{"formula": "tetragonal Lu1 Ru2 Si2(0 0 1) surface", "sg": "I4/mmm", "case": "another cut", "xc": "r2SCAN meta-GGA", "E_surf [J m⁻²]": 1.7}
{"formula": "cubic PbTiO3", "sg": "Pm-3m", "case": "(310) surface", "xc": "r2SCAN meta-GGA", "E_surf [J m⁻²]": 0.9}
{"formula": "L12 Cu3Al", "sg": "Pm-3m", "case": "(100) surface", "xc": "r2SCAN meta-GGA", "E_surf [J m⁻²]": 1.8}
{"formula": "Heusler ScCu2In", "sg": "Fm-3m", "case": "(111) surface", "xc": "r2SCAN meta-GGA", "E_surf [J m⁻²]": 1.5}
{"formula": "hexagonal Hf1 Ir2 Sn2 Ti1(10-10) surface", "sg": "P-6", "xc": "r2SCAN meta-GGA", "E_surf [J m⁻²]": 1.6}
{"formula": "cubic Ir3 V1(2 2 1) surface", "sg": "Pm-3m", "xc": "r2SCAN meta-GGA", "E_surf [J m⁻²]": 3.1}
{"formula": "cubic Mg1 Pt2 Y1(1 1 1) surface", "sg": "Fm-3m", "xc": "r2SCAN meta-GGA", "E_surf [J m⁻²]": 1.2}
{"formula": "trigonal Al3 Co2(01-11) surface", "sg": "P-3m1", "xc": "r2SCAN meta-GGA", "E_surf [J m⁻²]": 1.9}
{"formula": "trigonal C3 Ga1 Ta4(10-13) surface", "sg": "P3m1", "xc": "r2SCAN meta-GGA", "E_surf [J m⁻²]": 2.0}
{"formula": "CsCl-type ScAl(1 1 0) surface", "xc": "r2SCAN meta-GGA", "E_surf [J m⁻²]": 1.3}
{"formula": "YRh2Ge2", "sg": "I4/mmm", "case": "(001) surface", "xc": "r2SCAN meta-GGA", "E_surf [J m⁻²]": 1.3}
{"formula": "cubic C1 Ga1 Y3(3 1 0) surface", "sg": "Pm-3m", "xc": "r2SCAN meta-GGA", "E_surf [J m⁻²]": 1.4}
{"formula": "cubic Ac1 Ir2(3 1 1) surface", "sg": "Fd-3m", "xc": "r2SCAN meta-GGA", "E_surf [J m⁻²]": 1.6}
{"formula": "hexagonal P1 Pt1 Zr1(10-12) surface", "sg": "P63/mmc", "xc": "r2SCAN meta-GGA", "E_surf [J m⁻²]": 1.2}
{"formula": "YAu2Ga2", "sg": "I4/mmm", "case": "(103) surface", "xc": "r2SCAN meta-GGA", "E_surf [J m⁻²]": 0.9}
{"formula": "rhombohedral Cl2 Ge1 Y2(0001) surface", "sg": "R-3m", "xc": "r2SCAN+rVV10", "E_surf [J m⁻²]": 0.1}